DFT results

Calculations on MnCo (P-6m2) (+1.5% uniaxial strain along [0001]) with PBEsol yield a lowest optical phonon frequency at Γ (imaginary shown as negative) of 215.7 cm^-1.

With PBE+D3(BJ), we obtain for HfAsI (No. 156) (+2% (0001) biaxial strain, out-of-plane dimension fixed) a lowest optical phonon frequency at Γ (imaginary shown as negative) of 74.63 cm^-1 and a direction-averaged optical dielectric constant of 11.44.

Calculations on an ultrathin sheet of GeAsSe (isotropic in-plane strain of +2%) with PET-MAD-S 1.6+D3(BJ) (machine-learned potential) yield a lowest optical phonon frequency at Γ (imaginary shown as negative) of 34.42 cm^-1.

Calculations on kyawthuite (bismuth antimonate) (-1% isotropic strain within the (001) plane) with PBEsol yield a lowest optical phonon frequency at Γ (imaginary shown as negative) of 60.89 cm^-1, a direction-averaged optical dielectric constant of 5.550 and an orientationally averaged refractive index in the long-wavelength limit of 2.356.

With PBEsol, we obtain for trilithium nitride (Li₃N) (No. 191) (-1% isotropic strain within the (0001) plane) a lowest optical phonon frequency at Γ (imaginary shown as negative) of -113.6 cm^-1.

Calculations on B₂TaNbO₈ (No. 119) with LDA yield a lowest optical phonon frequency at Γ (imaginary shown as negative) of 143.6 cm^-1, a direction-averaged optical dielectric constant of 5.502, an orientationally averaged refractive index in the long-wavelength limit of 2.346 and an optical birefringence (extraordinary minus ordinary) of -0.024.

Calculations on ordered Sc₀.₅In₀.₅N (No. 123) with RPBE yield a lowest optical phonon frequency at Γ (imaginary shown as negative) of 140.1 cm^-1.

With PBEsol, we obtain for ordered ZnS₀.₅Se₀.₅ (No. 160) a lowest optical phonon frequency at Γ (imaginary shown as negative) of 60.71 cm^-1, a direction-averaged optical dielectric constant of 6.745 and an orientationally averaged refractive index in the long-wavelength limit of 2.597.